Computed values

| compound | space group | method | crystallographic density Dx [g/cm^3] |
|---|---|---|---|
| CaLa2Rh4Sn3 | P-4m2 | r2SCAN | 8.07 |